Simulation summary

Task: estimate the LAK result for TaZrCrRu (space group P4mm).
Answer: average DOS within approximately ±0.2 eV of the Fermi level 0.489 states/eV per atom, average band velocity magnitude at EF 4.340 10⁵ m/s, spin polarization near EF -65.30 % and highest spin moment of any atom 1.643 μ_B

Q: What does AM05 give for L21 MnCo₂Al (remark: doubtful: the average over energy may be far from the value at the Fermi level itself, and can even change the other way)?
A: The average DOS within approximately ±0.2 eV of the Fermi level is 0.575 states/eV per atom.

Q: What does optB86b-vdW give for cubic PtPd₆Au (space group Fm3̄m)?
A: The average DOS within approximately ±0.2 eV of the Fermi level is 1.670 states/eV per atom.

Q: What does HSE06 give for trigonal Pd₂Ga₃ (space group P3̄m1) (cell parameters taken from Pd₂Al₃)?
A: The average DOS within approximately ±0.2 eV of the Fermi level is 0.220 states/eV per atom.

Q: What does mBEEF give for hexagonal Zr₄InO₂S (space group P6̄m2)?
A: The average DOS within approximately ±0.2 eV of the Fermi level is 0.523 states/eV per atom.

Task: estimate the SCAN result for hexagonal HfTe (space group P6̄m2).
Answer: average DOS within approximately ±0.2 eV of the Fermi level 0.113 states/eV per atom

Q: What does r2SCAN-L give for AlB2-type TiB₂ (space group P6/mmm) ((101̄0) in-plane biaxial strain of +1.2%)?
A: The average DOS within approximately ±0.2 eV of the Fermi level is 0.145 states/eV per atom, the E_strained − E_unstrained is 4.407 meV/atom and the ⟨σ∥⟩ (tension positive) is 7.227 GPa.

Task: estimate the PBEsol result for Cu3Au-type PtNi₃ ((110) in-plane biaxial strain of -1%).
Answer: average DOS within approximately ±0.2 eV of the Fermi level 1.597 states/eV per atom, average band velocity magnitude at EF 2.580 10⁵ m/s, spin polarization near EF -60.91 %, highest spin moment of any atom 0.706 μ_B, E_strained − E_unstrained 3.238 meV/atom and ⟨σ∥⟩ (tension positive) -4.492 GPa

Q: What does MS2 give for Mo2Si (space group P-3m1)?
A: The average DOS within approximately ±0.2 eV of the Fermi level is 0.636 states/eV per atom and the average band velocity magnitude at EF is 5.590 10⁵ m/s.

Task: estimate the HSE12 result for orthorhombic Pt₂Pd₂In (space group Immm).
Answer: average DOS within approximately ±0.2 eV of the Fermi level 0.398 states/eV per atom

Task: estimate the MS-B86bl result for Ag3Al (space group Pmm2) (on the lattice of Ag3In) (remark: doubtful: the k-mesh, or the interpolation on it, may be too coarse).
Answer: average DOS within approximately ±0.2 eV of the Fermi level 0.299 states/eV per atom

Task: estimate the r2SCAN result for MgTi5 (space group P-6m2).
Answer: average DOS within approximately ±0.2 eV of the Fermi level 0.870 states/eV per atom

Task: estimate the HSE06 result for Sc3SeP2 (space group Immm).
Answer: average DOS within approximately ±0.2 eV of the Fermi level 0.234 states/eV per atom

Q: What does AM05 give for cubic TiAl₃?
A: The average DOS within approximately ±0.2 eV of the Fermi level is 0.602 states/eV per atom and the average band velocity magnitude at EF is 5.038 10⁵ m/s.

Q: What does LDA give for cubic PtRuAl₂ (space group Fm3̄m)?
A: The average DOS within approximately ±0.2 eV of the Fermi level is 0.290 states/eV per atom and the average band velocity magnitude at EF is 4.813 10⁵ m/s.

Task: estimate the PBEsol result for tetragonal TaSn (space group I4/mmm).
Answer: average DOS within approximately ±0.2 eV of the Fermi level 0.768 states/eV per atom, average band velocity magnitude at EF 3.978 10⁵ m/s, directionally averaged bare plasma frequency 4.337 eV, unscreened plasma energy in the basal plane 4.956 eV, c-axis unscreened plasma energy 2.700 eV and direction-averaged resistivity scaling figure of merit (ρ0λ) 13.03 10⁻¹⁶ Ω m²

Q: What does optB88-vdW give for hexagonal Zr₂W₃N₅ (space group P6̄m2) (cell parameters taken from Ti₂W₃N₅)?
A: The average DOS within approximately ±0.2 eV of the Fermi level is 0.282 states/eV per atom.

Task: estimate the PBEsol result for VGa (space group Cmcm) (on the lattice of TaGa).
Answer: average DOS within approximately ±0.2 eV of the Fermi level 0.543 states/eV per atom and average band velocity magnitude at EF 2.349 10⁵ m/s

Q: What does PBEsol+SOC give for cubic Au₆SnSb (space group Fm3̄m)?
A: The average DOS within approximately ±0.2 eV of the Fermi level is 0.354 states/eV per atom.

Q: What does HSE06 give for Sc3C2 (space group P-3m1) (at 5 GPa)?
A: The average DOS within approximately ±0.2 eV of the Fermi level is 0.287 states/eV per atom.

Q: What does MS-B86bl give for orthorhombic RuMo₃CN (space group Imm2)?
A: The average DOS within approximately ±0.2 eV of the Fermi level is 0.481 states/eV per atom.

Task: estimate the SCAN+rVV10 result for monoclinic RbSnTe₂F (space group P2₁/m) (cell parameters taken from RbSnSe₂F).
Answer: average DOS within approximately ±0.2 eV of the Fermi level 0.181 states/eV per atom

Q: What does PBEsol give for trigonal VW₂ (space group P3̄m1)?
A: The average DOS within approximately ±0.2 eV of the Fermi level is 0.497 states/eV per atom, the average band velocity magnitude at EF is 6.387 10⁵ m/s, the G_VRH is 117.3 GPa, the E_Hill is 309.2 GPa, the elastic stiffness coefficient c11 is 427.3 GPa and the elastic stiffness coefficient c12 is 198.1 GPa.

Q: What does r2SCAN+SOC give for tetragonal SrAgLiGe₂ (space group I4̄m2) (cell parameters taken from SrAgCuGe₂)?
A: The average DOS within approximately ±0.2 eV of the Fermi level is 0.332 states/eV per atom.